W2CoAl3 (R-3m, rhombohedral) / EAM (force field) (remark: doubtful: it relaxed to a cell whose proportions differ from the given one's by over 8%; without LO-TO splitting) / ω_max(Γ) 469 cm⁻¹
Ta12Os3Ir (I4/mmm) / MACE-MPA-0 (machine-learned potential) (remark: without LO-TO splitting) / ω_max(Γ) 193 cm⁻¹
V2PdCu (P4/mmm, tetragonal) / AM05 (remark: without LO-TO splitting) / ω_max(Γ) 268 cm⁻¹
Ta4Pd (Fmmm, orthorhombic) / EAM (force field) (remark: doubtful: it relaxed to a cell whose proportions differ from the given one's by over 8%; without LO-TO splitting) / ω_max(Γ) 166 cm⁻¹
LiZn2GaO4 (I-42m, tetragonal) / DFT-PBEsol (remark: without LO-TO splitting) / ω_max(Γ) 628 cm⁻¹
La2Zn3In5 (C2, monoclinic) / MACE-MPA-0 (machine-learned potential) (remark: without LO-TO splitting) / ω_max(Γ) 190 cm⁻¹
ZnCoC4N4Se4 (I-4, tetragonal) / MACE-MPA-0 (machine-learned potential) (remark: without LO-TO splitting) / ω_max(Γ) 2140 cm⁻¹
Ba2Ga3Al4Ge (P-4m2, tetragonal) / PET-MAD-S 1.6 (machine-learned potential) (remark: without LO-TO splitting) / ω_max(Γ) 282 cm⁻¹
BaCu2S2 (I4/mmm, tetragonal), applied [001]–[100] shear of +3.6% / DFT-r2SCAN (remark: doubtful: the differences between the cells may be largely numerical noise or rounding; without LO-TO splitting) / ω_max(Γ) 298 cm⁻¹
Ti4MoIr3 (I4/mmm, tetragonal) / DFT-HSE06 (remark: without LO-TO splitting) / ω_max(Γ) 358 cm⁻¹
SrPtSn2Ge (I4mm) / DFT-HSE06 (remark: without LO-TO splitting) / ω_max(Γ) 225 cm⁻¹
C4H12I2CuN20 (P4nc) / SevenNet-l3i5+D3(BJ) (machine-learned potential) (remark: doubtful: it relaxed to a cell whose proportions differ from the given one's by over 8%; without LO-TO splitting) / ω_max(Γ) 3430 cm⁻¹
Rh2RuAl4 (R3m, rhombohedral) / MACE-MPA-0 (machine-learned potential) (remark: without LO-TO splitting) / ω_max(Γ) 304 cm⁻¹
orthorhombic iron ditelluride / DFT-PBEsol (remark: without LO-TO splitting) / ω_max(Γ) 280 cm⁻¹
C17H13F3O5S (P-1, triclinic), pressure: 2 GPa / rVV10 (remark: without LO-TO splitting) / ω_max(Γ) 3187 cm⁻¹
Ba2CoKN (P4/mmm, tetragonal) / DFT-HSE06 (remark: without LO-TO splitting) / ω_max(Γ) 552 cm⁻¹